First-principles data

Task: estimate the HSE06 result for Au3Si in Pm-3m.
Answer: enthalpy of formation 0.2 eV atom⁻¹

Task: estimate the r²SCAN result for Au₂InSn₄ in R-3m, no. 166 (remark: doubtful).
Answer: mean density of states in a window of roughly ±0.2 eV centred on EF 0.395 states/eV per atom

Task: estimate the PBEsol result for ordered Tl₂Se₂.₅Te₀.₅ in I4/m, no. 87 (pressurized to 0.5 GPa).
Answer: mean density of states in a window of roughly ±0.2 eV centred on EF 0.532 states/eV per atom

Q: What does HSE06+BSE give for ordered Ga₀.₅Al₀.₅Sb₀.₅As₀.₅ in Pmm2, no. 25?
A: The optical transition energy (median) is 3.726 eV.

Q: What does AM05 give for GaSbO₄ in P1, no. 1 (remark: doubtful: it includes the strain energy of another functional's geometry)?
A: The enthalpy of formation is -1.4 eV atom⁻¹.

Task: estimate the revTPSS result for Sc₂CdS₄ thiospinel.
Answer: me* 0.26 m₀

Task: estimate the PBEsol result for BaCa2Cu2Si2 in R-3m.
Answer: enthalpy of formation -0.3 eV atom⁻¹

Q: What does r2SCAN+rVV10 give for MgMnCoPt in P-42m, no. 111 (+1% equibiaxial strain in (100))?
A: The net magnetization is 1.3 μ_B/atom.

Task: estimate the WC result for Li2Ta2SeTe3 in P3m1 (at 2 GPa).
Answer: theoretical direct gap Eg,dir 0.891 eV

Task: estimate the optPBE-vdW result for LiSeAsTe in Cm, no. 8.
Answer: lowest zone-center optical phonon frequency (negative if imaginary) 51.38 1/cm

Task: estimate the PET-MAD-S 1.6 (machine-learned potential) result for Mo₂ZnO₄ in Fd-3m, no. 227 (ε_[110] = +0.75%, uniaxial).
Answer: strain-induced change in total energy 0.100 meV/atom and σ (uniaxial, tension positive) 0.347 GPa

Q: What does rev-vdW-DF2 give for Hf₂TiTe₆ in C2/m, no. 12 (+2% (100) biaxial strain, out-of-plane dimension fixed)?
A: The mean density of states in a window of roughly ±0.2 eV centred on EF is 0.342 states/eV per atom, the strain-induced change in total energy is 3.998 meV/atom and the average in-plane normal stress (+ tensile, − compressive) is 1.094 GPa.

Q: What does HSE06+BSE give for Mg₂SiO₄ in P-3m1, no. 164 (-0.8% equibiaxial strain in (0001))?
A: The binding energy of the lowest zero-momentum exciton is 0.753 eV and the real part of the complex refractive index at 589 nm with excitonic effects is 1.717.
Measurements on unstrained Mg2SiO4 (forsterite) find a refractive index of 1.67 (at 589 nm, single value for birefringent crystal).

Q: What does PBEsol give for ordered Mg₀.₅Hg₀.₅S₀.₂₅Se₀.₇₅ in P3m1, no. 156?
A: The V/N is 27 Å3/atom.

Q: What does LDA give for Sr₂Zr₃O₈ in C2/m, no. 12?
A: The harmonic mean of the directional hole effective masses is 2.132 m₀.

Task: estimate the MS-PBEl result for Ru₄FeAl₃ in P4/mmm, no. 123 (ε_[001] = -0.75%, uniaxial).
Answer: mean density of states in a window of roughly ±0.4 eV centred on EF 0.568 states/eV per atom and largest on-site spin moment 2.333 μB

Task: estimate the PBEsol result for AgCu₂Sn₄ in R-3m, no. 166.
Answer: V/N 21 Å3/atom

Task: estimate the PBEsol result for LaCdPS in R-3m, no. 166 (remark: doubtful).
Answer: unit-cell parameter c 33.32 Å

Task: estimate the LDA result for MnCo4Pd4 in I4/mmm.
Answer: mean density of states in a window of roughly ±0.2 eV centred on EF 1.067 states/eV per atom, spin polarisation of the electronic states near the Fermi level -51.27 % and largest on-site spin moment 3.296 μB

Task: estimate the PBEsol result for IrNi5CuPd in Immm (remark: doubtful).
Answer: net magnetization 0.3 μ_B/atom

Q: What does GAM give for Na2H4InO4I in P4/nmm (remark: doubtful)?
A: The harmonic mean of the directional hole effective masses is 1.557 m₀.

Task: estimate the r²SCAN result for PtNi₂In in I-4m2, no. 119.
Answer: mean density of states in a window of roughly ±0.2 eV centred on EF 1.247 states/eV per atom and mean Fermi speed 2.417 10⁵ m/s

Q: What does SevenNet-0 (machine-learned potential) give for SbInF6 in R-3 (remark: doubtful: it relaxed to a cell whose proportions differ from the given one's by over 8%)?
A: The V/N is 19 Å3/atom.

Task: estimate the WC result for IrSi in P2₁/c, no. 14 (+2.4% equibiaxial strain in (001)).
Answer: mean density of states in a window of roughly ±0.2 eV centred on EF 0.095 states/eV per atom

Q: What does HSE06 give for CaP₂GeO₆ in R-3, no. 148 (remark: doubtful: the cell's symmetry or starting geometry may have kept it from a lower structure)?
A: The enthalpy of formation is -1.8 eV atom⁻¹.

Task: estimate the mBEEF result for ReFeRhGe in F-43m, no. 216 (remark: doubtful).
Answer: V/N 13 Å3/atom

Task: estimate the MACE-MPA-0 (machine-learned potential) result for AgInSeTe in R3m, no. 160 (+1.2% equibiaxial strain in (0001)).
Answer: V/N 33 Å3/atom

Q: What does MS2 give for Li2MnSiSe4 in I-42m (+2.25% biaxial strain in the (001) plane, other dimensions held)?
A: The me* is 1.95 m₀.

Q: What does HSE06 give for Ca2Ta2O7 in Fd-3m (-1.6% uniaxial strain along [111])?
A: The me* is 0.69 m₀.

Task: estimate the rev-vdW-DF2 result for SeBr3 in Cm (at 2 GPa).
Answer: V/N 28 Å3/atom

Q: What does PBEsol+DMFT give for Pd₃Al in Pm-3m, no. 221 (using the Pd₃Sn cell parameters)?
A: The largest lasting magnetic moment of any d shell in the paramagnetic regime is 0.045 μB, the maximum instantaneous local moment of a d shell is 0.692 μB and the m*/m_band is 1.081.

Q: What does PET-MAD-S 1.6 (machine-learned potential) give for Hg5SnSe4Te2 in Pmm2?
A: The V/N is 27 Å3/atom.